First-principles data

Compound & Case & Method & Remark & Result \\
\hline
hydroxylated monoclinic HfO2(-111), with 2.3 terminal OH and 2.3 bridging OH per nm² & surface Hf atom (bonded to 5 O, and to C of the adsorbate; 1.8 Å below the adsorbate-free surface's top heavy atom) beside intact adsorbed CH2, coverage 0.76 per nm² & r²SCAN on r²SCAN+rVV10 geometries & at best metastable, as a reacted form is lower; a bond of the surface opens & Bader charge of Hf (ground state) 2.55 e; Bader charge of Hf (with the core hole, counting its charge) 2.63 e \\
aqueous cleavage of the Si-O bond of SiF-O at a corner of the prism Si6O9, on the edge between its two triangles, whose other corners bear H (a cluster model of SiO2) by HF with H3O⁺ & 3 further explicit waters, etchant at 1 mol/L, its parts already together, associative path & ωB97M-V/C-PCM//B3LYP-D4 & this method missed its lab check & Gibbs energy of the reactant complex relative to the separated reactants (25 °C) 42.5 kJ/mol; Gibbs energy of the first transition state relative to the separated reactants (Si-F forms and H transfer, 25 °C) 72.2 kJ/mol; Gibbs energy of the intermediate relative to the separated reactants (adduct, 25 °C) 65.8 kJ/mol; Gibbs energy of the second transition state relative to the separated reactants (Si-O breaks and H transfer, 25 °C) 68.1 kJ/mol; Gibbs energy of the product complex relative to the separated reactants (25 °C) 21.6 kJ/mol \\